compound; system; theory; remark; energy relative to the same capacitor with a polar film [meV per formula unit]
short-circuited Rh(110)/Hf0.5Zr0.5O2(100)/Rh(110) capacitor with a tetragonal (P42/nmc) film; 8 cation planes thick, ordered alloy, clamped to the polar phase's lattice, pseudocubic indices, fourfold axis in the plane along the polar phase's long axis, fcc Rh strained to fit the film, abrupt single-domain model; PBEsol on r²SCAN+rVV10 geometries; "not checked against measurements; the film didn't stay uniform, so its phase and any polarization are only the starting ones"; 62